Calculated properties

At the r²SCAN+rVV10 level, cubic copper(I) iodide (110) grown on cubic lanthanum aluminate (110) shows a work of interfacial separation of 0.454 J/m², a smallest cross-interface atomic separation of 1.88 Å and an interfacial dipole of 0.217 eV.

According to a dielectric-dependent hybrid + SOC, the interface of β-Ga1.25Al0.75O3 with β-AlGaO3 grown on β-AlGaO3(001) has a conduction-band edge of β-AlGaO3 above that of β-Ga1.25Al0.75O3 of 0.281 eV, a calculated bandgap of β-Ga1.25Al0.75O3 of 5.99 eV and a calculated bandgap of β-AlGaO3 of 6.35 eV.

At the r²SCAN+rVV10 level, magnesium carbonate (10−14) (calcite structure) with a cadmium (0001) overlayer shows a film–substrate separation of 3.00 Å.

According to r²SCAN+rVV10, Cmc21 Rb2S3(100) on Fd-3m Si(110), fit 4 has a work of interfacial separation of 0.883 J/m², a smallest cross-interface atomic separation of 2.20 Å and an interfacial dipole of -0.349 eV.

According to r2SCAN, Fe5Ni in Cmmm, no. 65 has a theoretical density of 8.05 g/cc, an energy above the convex hull of competing phases of 8 meV atom⁻¹, an E_coh of 4.71 eV atom⁻¹ and a DOS(EF) of 0.52 per eV per atom.

At the r²SCAN+rVV10 with HSE06 band edges level, the aluminum (110)/single-layer gallium selenide junction (remark: this method failed a lab check: a barrier's change between two contacts, against spectra) shows a Schottky barrier Φn of 0.639 eV and a Schottky barrier Φp of 2.35 eV.

According to r²SCAN+rVV10, Sb10Se3 in R-3m, no. 166 has a mean atomic volume of 29.4 Å³ per atom.

At the r2SCAN level, Tm10In3Bi3 in P-62m, no. 189 (remark: 4f moments left out; the magnetic order is undecided) shows a magnetic moment per atom of 0.06 Bohr magnetons per atom.